{"compound": "O3-CoO2", "system": "nanosheet, 1L", "method": "LDA", "DOS within ~0.2 eV of EF [states/eV per atom]": 0.822, "spin polarization around the Fermi energy [%]": -54.61, "maximum local spin moment [Bohr magnetons]": 0.731}
{"compound": "WNb", "space_group": "Cmmm, #65", "system": "(0 1 0) slab, d_slab = 11.3 Å", "method": "HSE06", "DOS within ~0.2 eV of EF [states/eV per atom]": 0.595}